DFT (PBEsol) predicts that ZrMo6P4 (P-6m2) has an average volume per atom of 15 Å³ per atom.
r2SCAN+rVV10+SOC predicts that tetragonal SrPdAl$_{3}$ (I4mm) has an average volume per atom of 21 Å³ per atom.
Stillinger-Weber (force field) predicts that trigonal Cd$_{5}$ZnSSe$_{5}$ (P3m1) has an average volume per atom of 26 Å³ per atom.
DFT (PBEsol) predicts that tetragonal Al$_{4}$Ni$_{3}$Ag (P-4m2) (-0.8% [001] uniaxial strain) has an average volume per atom of 13 Å³ per atom.